Calculated properties

Task: estimate the PBEsol result for Ni2KSe2 (I4/mmm, tetragonal).
Answer: density of states within about 0.2 eV of the Fermi level 1.085 states/eV per atom

Task: estimate the PET-MAD-S 1.6 (machine-learned potential) result for InCd2N (Cmcm, orthorhombic) (remark: doubtful: it relaxed to a cell whose proportions differ from the given one's by over 8%; without LO-TO splitting).
Answer: highest zone-center phonon frequency 463 cm-1

Task: estimate the LDA result for ordered Sn0.5Si0.5C (P6_3mc, hexagonal) (remark: doubtful: it includes the strain energy of another functional's geometry).
Answer: formation energy 0.41 eV/atom

Q: What does rev-vdW-DF2 give for TaWSe3Te (P3m1, trigonal) ((0001)-plane biaxial strain: +1.2%)?
A: The lattice constant a is 3.475 Å, the lattice constant c is 13.12 Å, the density is 8.831 g/cm³, the mean distance to the nearest neighbour is 2.618 Å, the shortest distance from Se to its first shell of neighbours is 2.568 Å and the longest distance from Se to its first shell of neighbours is 2.612 Å.